When a freestanding (010)-oriented antipolar Pbca ZrO₂ thin film with a thickness of 6 cation layers (orientation referred to a 10.1 Å × 5.3 Å × 5.1 Å cell, in-plane strain εxx = εyy = +1.5%, uncovered faces) is calculated with r2SCAN+rVV10 (remark: not checked against measurements), the mean cation–anion bond length in cation layer 1 (numbered from the surface, average of the two faces) is 2.068 angstrom, the mean cation–anion bond length in cation layer 2 (numbered from the surface, average of the two faces) is 2.153 angstrom and the mean cation–anion bond length in cation layer 3 (numbered from the surface, average of the two faces) is 2.161 angstrom. When the reaction N-H* + WF6 → N-WF5* + HF at a full inhibitor layer of acetylacetone (enol) (bound by Hacac + NH2* → C5H7O2* + NH3; 3.4 per nm²) on NH₂/NH-terminated amorphous Si₃N₄ (4.3 NH₂/nm², 4.3 NH/nm²) (supercell area of 1.16 nm²) is calculated with optB88-vdW//r2SCAN+rVV10 (remark: not checked against measurements; a structure isn't fully relaxed; from a constrained structure, not a true saddle; its edge-sharing tetrahedra may be unusually reactive; one patch of a glass that a learned potential made; the slab has a lower form), the ETS relative to the separated reactants is 3.31 eV, the Ea from the adsorbed state is 3.76 eV and the change in transition-state energy due to the inhibitor (inhibited − uninhibited, most favorable site on each) is 3.80 eV. We ran HSE06 + Boltzmann transport with a constant mean free path on B6 Ca1 Ni12 [R3̄m, #166] (r2SCAN-optimized geometry) (remark: the same calculation in r2SCAN missed its lab check) and found that its normal Hall coefficient at 295 K (low field along a, negative for n-type conduction) is -0.911 ×10⁻¹⁰ m³/C, its ordinary Hall resistivity per unit field ρH/B at 295 K for weak B along c (negative for electron-like conduction) is -0.393 ×10⁻¹⁰ m³/C and its ordinary RH at 295 K (low-field limit, directional average, negative if electron-like) is -0.738 ×10⁻¹⁰ m³/C. We ran HSE06-D3(BJ)//r2SCAN+rVV10 on the etch step (*Si)2(*SiH)Si(CH3) + HF(g) → (*Si)2SiF(CH3) + *SiH2 (HF breaking the Si-Si dimer bond) on Si(100)-(2×1):H with one H per dimer atom (in-plane cell area of 1.18 nm²) (remark: its k-points omit Γ, so the gap may be too wide) and found that its theoretical electronic band gap of the thin slab prior to the step, with surface states included is 2.11 eV, its highest occupied orbital energy of the initial slab on the absolute vacuum scale is -5.35 eV, its lowest unoccupied level of the slab relative to the vacuum level before reaction is -3.24 eV, its theoretical electronic gap of the thin slab model at the TS geometry, counting surface states is 2.15 eV and its theoretical bandgap of the thin slab with surface states in the adsorbed-product configuration is 2.16 eV. We ran PBE0-D3(BJ) on the gas-phase reaction cyclo[C(CH3)(SiCl3)CHCHCHCH] → MeCp + SiCl3 (remark: not checked against measurements) and found that its ΔrH(298 K) is 280.2 kJ/mol and its ΔS_rxn (298 K, 1 bar) is 205 J/(mol K). When an O atom (bonded to 3 In and 1 Zn; 2.57 Å from the defect) at an O vacancy holding two H (charge 0; as two H on metals; the missing O was bonded to 4 In; nearest metals In at 2.1 Å, In at 2.3 Å, In at 2.3 Å, In at 2.5 Å and Zn at 3.5 Å) in InGaZnO₄ (amorphous, low density, 5.53 g/cm³) is calculated with LAK on r2SCAN geometries (remark: such values missed their lab check; a learned potential made the glass; the structure isn't a minimum in HSE06), the ¹⁷O QCC (C_Q) is 2.92 MHz. When cobalt incorporated on the silicon sublattice in 3C-SiC (1×10²⁰ cm⁻³ of defects in the +1 charge state, neglecting phonon-carrier scattering) is calculated with HSE06 (partly with r2SCAN force constants) + T-matrix and Boltzmann transport (remark: the same calculation in r2SCAN missed its lab check on dopants that give free carriers; the defect's scattering is probably a little low; may not be converged in the phonon mesh; from a small supercell, whose images affect the defect strongly), the phonon thermal conductivity at room temperature with defect-induced force-constant changes but no mass difference is 418 W/(m K). We ran rev-vdW-DF2//r2SCAN+rVV10 on the reaction HfCl4 → HfCl3* + Cl* (dissociative adsorption) on bare InAs(110) facet (surface supercell of 1.57 nm²) (remark: not checked against measurements) and found that its ΔE_ads before reaction (negative if bound) is -0.96 eV and its reaction energy ΔE, separated reactants → product is -0.55 eV. We ran HSE on V_O–N complex near the a-Al₂O₃/a-InGaZn₄O₇ interface (d_int = 6.4 Å (in a-InGaZn₄O₇, from interface #1)) (remark: one site in one model; the glass itself may hold the carrier; includes a wider rearrangement of the stack; this method missed its lab check) and found that its Et − Ev (+2/-1), a-InGaZn₄O₇ is 1.48 eV and its Et − Ev (+1/-1), a-InGaZn₄O₇ is 1.48 eV. We ran RPBE//rev-vdW-DF2 on HCOO on W(110) (A = 1.14 nm²) (remark: lies above a mixture of thinner and denser layers in rev-vdW-DF2) and found that its E_f/adsorbate (mean) at 2.6 per nm², gas references H₂O, CH₄ and H₂ is 0.96 eV, its E_f/adsorbate (mean) at 3.5 per nm², gas references H₂O, CH₄ and H₂ is 0.85 eV and its E_f/adsorbate (mean) at 5.3 per nm², gas references H₂O, CH₄ and H₂ is 0.83 eV. When gaseous allyl (name: allyl radical) is calculated with B2GP-PLYP-D3(BJ)//ωB97X-D3(BJ) (remark: not checked against measurements), the VIE is 7.96 eV, the vertical electron affinity is 0.33 eV and the vertical detachment energy of the anion is 0.46 eV. We ran r²SCAN on N at the coincidence interface of Cu(111) with N-terminated WC-type TaN(0001) (interfacial solute density of one atom per 0.66 nm², 4:3 surface cells in coincidence at 30°, TaN side strained by -0.6% and -0.6%) (remark: not checked against measurements; an idealized interface, with no sites tried inside the TaN; the fracture surfaces are metastable) and found that its energy to move a solute from an interstitial site in bulk Cu to the Cu fracture surface (negative if bound) is -0.68 eV. When isolated Rh atom on a suspended pristine InSe monolayer is calculated with RPBE on r2SCAN+rVV10 geometries (remark: not checked against measurements), the energy barrier for passing through the monolayer from its lowest-energy site is 1.75 eV. We ran binary-encounter-Bethe (BEB) theory on Hartree-Fock orbitals with an ωB97M-V threshold on gaseous Mo(NMe2) (name: (dimethylamido)molybdenum) (remark: not checked against measurements; Hartree-Fock's electronic state may differ from DFT's) and found that its total electron-impact ionization cross section at 50 eV is 13.9 Å², its total electron-impact ionization cross section at 70 eV is 14.3 Å², its total electron-impact ionization cross section at 100 eV is 13.7 Å², its total electron-impact ionization cross section at 200 eV is 10.7 Å², its total electron-impact ionization cross section at 500 eV is 6.27 Å² and its total electron-impact ionization cross section at 1000 eV is 3.79 Å². We ran r²SCAN on arsenic incorporated on the silicon sublattice paired with sulfur incorporated on the oxygen sublattice in alpha-quartz SiO₂ [P3₂21, #154] (charge state +1) (remark: such values missed their lab check) and found that its initial-state O 1s core-level binding energy shift relative to the pristine crystal for an atom 3.2 Å from the defect center is 1.10 eV, its initial-state Si 2p core-level binding energy shift relative to the pristine crystal for an atom 3.4 Å from the defect center is 1.12 eV, its initial-state O 1s core-level binding energy shift relative to the pristine crystal for an atom 3.5 Å from the defect center is 1.10 eV, its oxygen 1s initial-state core-level shift (CLS) in binding energy with respect to the pristine crystal, for the one atom with the lower value among 2 inequivalent types 3.6 Å from the center of the defect is 0.66 eV, its initial-state ΔEB(O 1s) w.r.t. perfect crystal (one atom at r = 3.6 Å from defect center, higher-valued of 2 site types at this r) is 1.03 eV and its initial-state Si 2p core-level binding energy shift relative to the pristine crystal for an atom 3.7 Å from the defect center is 1.18 eV. We ran PBE0-D3(BJ)//ωB97X-D3(BJ) on gaseous Pd(allyl)(NH2) (name: (allyl)(amido)palladium) (remark: not checked against measurements) and found that its VIE is 7.83 eV, its IE_ad is 7.34 eV, its vertical electron affinity is 0.13 eV, its electron affinity E(optimized neutral) − E(optimized anion) is 0.63 eV and its vertical detachment energy of the anion is 1.04 eV. We ran PBEsol + Landauer transport on the N-terminated rock-salt TiN(111) / bcc W(110) junction (listed from the bottom up, matched at 9:10 surface cells, strained by up to 0.9%, close-packed rows parallel) (remark: the same calculation in r2SCAN missed its lab check on sharp joins of pure metals; an idealized interface) and found that its specific resistance is 1.42 fΩ m², its average reflected fraction of electrons incident from the lower TiN crystal is 67.9 %, its mean probability of electron backscattering into the upper W for incidence from that side is 52.7 % and its Landauer–Büttiker conductance per unit area is 0.4243 ×10¹⁵ S/m². When the gas-phase ion-pair formation e⁻ + WOBr3 → WBr3⁺ + O⁻ + e⁻ is calculated with CCSD(T)//ωB97X-D3(BJ) (remark: not checked against measurements; some of this molecule's thresholds have a large triples correction; a ground state's spin is unsure), the thermodynamic threshold (T = 0 K) is 13.69 eV. We ran HSE on migration of the potassium interstitial in corundum (Al₂O₃) (path: the lowest for long-range travel within one plane, charge +1) (remark: not checked against measurements) and found that its migration energy is 2.77 eV. When Ru(0001) with adsorbed N₂ is calculated with r2SCAN+rVV10//rev-vdW-DF2 (remark: the same calculation in rev-vdW-DF2 missed its lab check), the ΔE_ads (negative for stable adsorption) is -0.84 eV and the ΔE_form (ref. NH₃(g) and H₂(g)) is 1.15 eV. When C_O in an amorphous-HfO₂ stack between TiN(001) electrodes carrying 5.2×10¹⁴ additional O per cm² (topmost electrode plane facing the oxide at interface 1, 1 Hf + 1 Ti ligands, Ns = 8.6×10¹³ cm⁻²) is calculated with r²SCAN (remark: one site in one model; the defect moves or rebonds away from this site; includes a wider rearrangement of the stack; not checked against measurements), the energy to form the defect with electrons exchanged at the electrode Fermi level and atoms with graphite and free O₂ molecules is 5.88 eV. We ran DD-PBE0 on HSE06 geometries on copper incorporated on the zinc sublattice paired with fluorine incorporated on the oxygen sublattice in wurtzite ZnO (charge +1, spin 1/2, about Cs symmetry, nucleus: F with 3 Zn at 2.10 to 2.12 Å, part of the defect, 2.48 Å from the atom with the most spin) and found that its isotropic ¹⁹F hyperfine coupling constant is -14.3 MHz, its anisotropic ¹⁹F hyperfine constant b (A∥ = a + 2b) is 2.93 MHz and its spin density integrated over the atom's Voronoi cell is -0.002 electrons. When the gas-phase dissociative ionization e⁻ + SeMe(SMe) → Se(SMe)⁺ + CH3 + 2 e⁻ is calculated with CCSD(T)//ωB97X-D3(BJ) (remark: not checked against measurements; spin-contaminated), the thermodynamic threshold (T = 0 K) is 10.73 eV. When ferroelectric t-PbTiO₃(001) (P4mm) between (001)-oriented platinum plates with no voltage across them (17 cation planes thick, ending in PbO, at -1% biaxial strain, fcc Pt strained to fit the film, abrupt single-domain model, planes counted from the interface that the polarization points away from) is calculated with r2SCAN+rVV10 (remark: not checked against measurements), the g(EF) for cation layer 13 is 4.8e-05 per eV per cation, the g(EF) for cation layer 14 is 0.00037 per eV per cation, the g(EF) for cation layer 15 is 0.0014 per eV per cation, the g(EF) for cation layer 16 is 0.0089 per eV per cation and the g(EF) for cation layer 17 is 0.062 per eV per cation. When amorphous indium gallium zinc oxide (In:Ga:Zn = 4:1:1 in atomic ratio) with interstitial hydrogen (Δμ = 0 relative to ½H₂, EF = CBM, sample 6 with 174 atoms) is calculated with HISS (remark: a learned potential made the glass; the activation energy is too high, to judge by measurements; the highest saddle's energy is only estimated), the sum of the lowest formation energy and the long-range migration barrier, charge +1 is 0.28 eV. When the gas-phase dissociation Hf(MeCp)(NMe2)2⁻ → Hf(MeCp)(NMe2) + NMe2⁻ is calculated with ωB97M-V//ωB97X-D3(BJ) (remark: not checked against measurements; a ground state's spin is unsure; spin-contaminated; more diffuse functions might bind the anion more), the dissociation energy (T = 0 K) is 3.42 eV. We ran r2SCAN-D4//ωB97X-D3(BJ) on the gas-phase dissociative electron attachment e⁻ + PdCp(NH2) → PdCp⁻ (rearranged) + NH2 (remark: not checked against measurements) and found that its thermodynamic threshold (T = 0 K) is 1.12 eV. When the decomposition of *CNH to *NH and *C over CsCl-type RuSi(110) with mixed Ru/Si termination is calculated with rev-vdW-DF2 (remark: this method missed its lab check), the activation barrier relative to the adsorbed reactant is 1.90 eV. When the Pt(110) surface carrying 18.4 adsorbed chlorine atoms per nm², with no termination before adsorption (cell area 0.87 nm²) is calculated with r2SCAN+rVV10 (remark: a rebuilt layer, which a real surface needn't reach; from a provisional projection; its electronic state is in doubt; r2SCAN+rVV10's magnetism here may be an artefact), the mean Cl-Pt ICOHP for added Cl bonded to 2 Pt is -2.64 eV and the mean chlorine–platinum bond order (ICOBI) for added chlorine bound to 2 Pt is 0.41. When the gas-phase ion-pair formation e⁻ + nHexNH2 → CH3CH2CH2CH2CH2CHNH2⁺ + H⁻ + e⁻ (parent molecule: hexylamine) is calculated with CCSD(T)//ωB97X-D3(BJ) (remark: not checked against measurements), the thermodynamic threshold (T = 0 K) is 8.67 eV. We ran ωB97X-D3(BJ) on gaseous OF (name: oxygen monofluoride) and found that its q_Hirshfeld(O) is -0.01 e, its q_Hirshfeld(F) is 0.01 e, its Hirshfeld spin density on O is 0.83 and its Hirshfeld spin density on F is 0.17. We ran LAK ΔSCF on r2SCAN geometries on an In atom (neighbours O at 2.05, 2.13, 2.13, 2.17 and 2.19 Å; nearest metal Zn at 2.91 Å) in amorphous indium gallium zinc oxide with an atomic ratio of In:Ga:Zn = 1:3:6 (quenched sample no. 1, free of defects) (remark: not checked against measurements; a learned potential made the glass) and found that its ΔBE(In 3d) relative to the In mean in the defect-free film is -0.10 eV.